Computed values

At the rev-vdW-DF2 level, Rh(cyclo[CH2CH2CHCHCH2CHCHCH])(EtCp) adsorbed on Rh(111) shows a shortest bond from adsorbate Rh to surface Rh of 2.51 Å, a shortest bond from adsorbate C to surface Rh of 2.08 Å, a longest C-C bond length within the adsorbate of 1.54 Å, a longest Rh-C bond length within the adsorbate of 2.54 Å, a Rh-H bond length within the adsorbate of 1.94 Å and a C-H bond length within the adsorbate of 1.15 Å.